## dissociation of adsorbed Ta(HCl)(NH<sub>2</sub>)Cl<sub>2</sub> to adsorbed Ta(NH<sub>2</sub>)Cl<sub>2</sub> and HCl on N-terminated ε-TaN(10-11)
harmonic transition-state theory on rev-vdW-DF2 results
remark: this method missed its lab check on barriers; a reactant or product has no intact minimum
log10 of the rate constant of the forward reaction in s⁻¹ at 200 °C: 10.9
log10 of the rate constant of the forward reaction in s⁻¹ at 300 °C: 11.3
log10 of the rate constant of the forward reaction in s⁻¹ at 400 °C: 11.5

## the reaction Ni(CH2CHCH2)(Cp)* → Ni(cyclo[CCHCHCHCH])(CH2CHCH2)* + H* on Ni-terminated δ-Ni2Si(100) (axes b < a < c)
harmonic transition-state theory on RPBE//rev-vdW-DF2 results
remark: close to its periodic image, so may depend on the cell's size; the barrier may be too low, as DFT didn't follow the whole path
log10 of the rate constant of the forward reaction in s⁻¹ at 200 °C: -1.9
log10 of the rate constant of the forward reaction in s⁻¹ at 300 °C: 0.8
log10 of the rate constant of the forward reaction in s⁻¹ at 400 °C: 2.7
base-10 logarithm of the per-site reverse rate constant in s⁻¹ at 300 °C and unit coverages: -0.1
log₁₀ of the surface reaction probability per collision from the gas phase at 300 °C: -6.8

## reaction SiCH3* → CH3* + Si* on Ru/Si-terminated CsCl-type RuSi(110)
harmonic transition-state theory on RPBE//rev-vdW-DF2 results
log10 of the rate constant of the forward reaction in s⁻¹ at 200 °C: -5.7
log10 of the rate constant of the forward reaction in s⁻¹ at 300 °C: -2.6
log10 of the rate constant of the forward reaction in s⁻¹ at 400 °C: -0.4
base-10 logarithm of the per-site reverse rate constant in s⁻¹ at 300 °C and unit coverages: 7.9

## Langmuir–Hinshelwood step HCOOH* + F* → HCOO* + HF* on the (110) surface of Mo precovered with 7.1 F per nm², surface cell area 1.12 nm²
harmonic transition-state theory on r2SCAN+rVV10//rev-vdW-DF2 results
remark: the same calculation in rev-vdW-DF2 missed its lab check on clean surfaces' barriers; the layer rearranges into a higher form than its reference, and a lower one may exist
log₁₀(k<sub>1</sub>/s⁻¹), forward step, per site with θ = 1 for each adsorbed reactant, T = 200 °C: 8.6
log₁₀(k<sub>1</sub>/s⁻¹), forward step, per site with θ = 1 for each adsorbed reactant, T = 300 °C: 9.3
log₁₀(k<sub>1</sub>/s⁻¹), forward step, per site with θ = 1 for each adsorbed reactant, T = 400 °C: 9.8

## the reaction BHCl2* → BHCl* + Cl* on Cu(111)
harmonic transition-state theory on optB88-vdW//rev-vdW-DF2 results
remark: the same calculation in rev-vdW-DF2 missed its lab check on barriers
log10 of the rate constant of the forward reaction in s⁻¹ at 200 °C: 10.6
log10 of the rate constant of the forward reaction in s⁻¹ at 300 °C: 11.0
log10 of the rate constant of the forward reaction in s⁻¹ at 400 °C: 11.3
base-10 logarithm of the per-site reverse rate constant in s⁻¹ at 300 °C and unit coverages: 9.8
log₁₀ of the surface reaction probability per collision from the gas phase at 300 °C: -0.5

## surface reaction Mo(OH)_ads → MoO_ads + H_ads on tetragonal MoSi<sub>2</sub>(110) terminated by both Mo and Si atoms
harmonic transition-state theory on RPBE//rev-vdW-DF2 results
log10 of the rate constant of the forward reaction in s⁻¹ at 200 °C: -1.8
log10 of the rate constant of the forward reaction in s⁻¹ at 300 °C: 0.6
log10 of the rate constant of the forward reaction in s⁻¹ at 400 °C: 2.3
base-10 logarithm of the per-site reverse rate constant in s⁻¹ at 300 °C and unit coverages: 3.0

## step NiCl* + H* → Ni* + HCl* on the Al/Ni-terminated NiAl(110) surface
harmonic transition-state theory on rev-vdW-DF2 results
remark: this method missed its lab check on barriers; only an estimate, as no saddle converged
log₁₀(k<sub>1</sub>/s⁻¹), forward step, per site with θ = 1 for each adsorbed reactant, T = 200 °C: -1.8
log₁₀(k<sub>1</sub>/s⁻¹), forward step, per site with θ = 1 for each adsorbed reactant, T = 300 °C: 1.2
log₁₀(k<sub>1</sub>/s⁻¹), forward step, per site with θ = 1 for each adsorbed reactant, T = 400 °C: 3.2
base-10 logarithm of the per-site reverse rate constant in s⁻¹ at 300 °C and unit coverages: 13.1

## HF* → F* + H* on Al-terminated Al<sub>3</sub>Ta(110)
harmonic transition-state theory on RPBE//rev-vdW-DF2 results
log10 of the rate constant of the forward reaction in s⁻¹ at 200 °C: 10.0
log10 of the rate constant of the forward reaction in s⁻¹ at 300 °C: 10.2
log10 of the rate constant of the forward reaction in s⁻¹ at 400 °C: 10.4
base-10 logarithm of the per-site reverse rate constant in s⁻¹ at 300 °C and unit coverages: 1.4
log₁₀ of the surface reaction probability per collision from the gas phase at 300 °C: -2.2

## reaction Ir(Me-amd)(CO)* → Ir(Me-amd)* + CO* on Al/Ir-terminated IrAl(110), Me-amd: N,N'-dimethylacetamidinate
harmonic transition-state theory on RPBE//rev-vdW-DF2 results
log10 of the rate constant of the forward reaction in s⁻¹ at 200 °C: -0.2
log10 of the rate constant of the forward reaction in s⁻¹ at 300 °C: 2.1
log10 of the rate constant of the forward reaction in s⁻¹ at 400 °C: 3.7
base-10 logarithm of the per-site reverse rate constant in s⁻¹ at 300 °C and unit coverages: -2.0

## AlBrI* dissociation to AlBr* + I* on the (110) face of the γ phase of TiAl, Al-terminated
harmonic transition-state theory on RPBE//rev-vdW-DF2 results
log10 of the rate constant of the forward reaction in s⁻¹ at 200 °C: 10.0
log10 of the rate constant of the forward reaction in s⁻¹ at 300 °C: 10.4
log10 of the rate constant of the forward reaction in s⁻¹ at 400 °C: 10.7
base-10 logarithm of the per-site reverse rate constant in s⁻¹ at 300 °C and unit coverages: 11.3

## reaction Ru(Me-amd)2(CO)2* + O* → Ru(Me-amd)(CO)2* + CH3NC(CH3)(O)NCH3* on Ru(10-11), Me-amd: N,N'-dimethylacetamidinate
harmonic transition-state theory on rev-vdW-DF2 results
remark: this method missed its lab check on barriers; the saddle is only one stage's, and another may be higher; DFT didn't follow the whole path
log₁₀(k<sub>1</sub>/s⁻¹), forward step, per site with θ = 1 for each adsorbed reactant, T = 200 °C: -7.3
log₁₀(k<sub>1</sub>/s⁻¹), forward step, per site with θ = 1 for each adsorbed reactant, T = 300 °C: -3.9
log₁₀(k<sub>1</sub>/s⁻¹), forward step, per site with θ = 1 for each adsorbed reactant, T = 400 °C: -1.5
base-10 logarithm of the per-site reverse rate constant in s⁻¹ at 300 °C and unit coverages: -3.5

## the reaction NH3* + Cl* → NH2* + HCl* on Hf/N-terminated HfN(100)
harmonic transition-state theory on rev-vdW-DF2 results
remark: this method missed its lab check on barriers; the program warned about an electronic state; freeing the products takes more than this barrier; a lower minimum lies just before the saddle; a reactant or product has no intact minimum
log₁₀(k<sub>1</sub>/s⁻¹), forward step, per site with θ = 1 for each adsorbed reactant, T = 200 °C: -7.2
log₁₀(k<sub>1</sub>/s⁻¹), forward step, per site with θ = 1 for each adsorbed reactant, T = 300 °C: -3.9
log₁₀(k<sub>1</sub>/s⁻¹), forward step, per site with θ = 1 for each adsorbed reactant, T = 400 °C: -1.5

## decomposition of *CH<sub>3</sub>OH to *CH<sub>3</sub> and *OH over ScSi(010) terminated by both Sc and Si (lattice constants c < a < b)
harmonic transition-state theory on rev-vdW-DF2 results
remark: this method missed its lab check on barriers; the program warned about an electronic state
log10 of the rate constant of the forward reaction in s⁻¹ at 200 °C: 4.8
log10 of the rate constant of the forward reaction in s⁻¹ at 300 °C: 6.2
log10 of the rate constant of the forward reaction in s⁻¹ at 400 °C: 7.1
base-10 logarithm of the per-site reverse rate constant in s⁻¹ at 300 °C and unit coverages: -11.3

## reaction Al(N(CH3)2)3* + Ti(N(CH3)2)2Cl2* → Al(N(CH3)2)3Cl* + Ti(N(CH3)2)2Cl* on Al-terminated Al3Ti(110)
harmonic transition-state theory on optB88-vdW//rev-vdW-DF2 results
remark: the same calculation in rev-vdW-DF2 missed its lab check on barriers; close to its periodic image, so may depend on the cell's size; a much lower path may exist
log₁₀(k<sub>1</sub>/s⁻¹), forward step, per site with θ = 1 for each adsorbed reactant, T = 200 °C: -0.6
log₁₀(k<sub>1</sub>/s⁻¹), forward step, per site with θ = 1 for each adsorbed reactant, T = 300 °C: 2.0
log₁₀(k<sub>1</sub>/s⁻¹), forward step, per site with θ = 1 for each adsorbed reactant, T = 400 °C: 3.8
base-10 logarithm of the per-site reverse rate constant in s⁻¹ at 300 °C and unit coverages: 3.5

## the reaction N2H4* + Cl* → NH2NH* + HCl* on Mo/N-terminated β-Mo2N(001)
harmonic transition-state theory on RPBE//rev-vdW-DF2 results
remark: a lower minimum lies just before the saddle; no saddle, and the path may rise further
log₁₀(k<sub>1</sub>/s⁻¹), forward step, per site with θ = 1 for each adsorbed reactant, T = 200 °C: 0.7
log₁₀(k<sub>1</sub>/s⁻¹), forward step, per site with θ = 1 for each adsorbed reactant, T = 300 °C: 3.1
log₁₀(k<sub>1</sub>/s⁻¹), forward step, per site with θ = 1 for each adsorbed reactant, T = 400 °C: 4.8

## the reaction Al(CH3CH(CH2)CH3)2I* → Al(CH3CH(CH2)CH3)2* + I* on Al/Sc-terminated Al3Sc(111)
harmonic transition-state theory on optB88-vdW//rev-vdW-DF2 results
remark: the same calculation in rev-vdW-DF2 missed its lab check on barriers; an adsorbate has partly split
log10 of the rate constant of the forward reaction in s⁻¹ at 200 °C: 12.0
log10 of the rate constant of the forward reaction in s⁻¹ at 300 °C: 12.1
log10 of the rate constant of the forward reaction in s⁻¹ at 400 °C: 12.1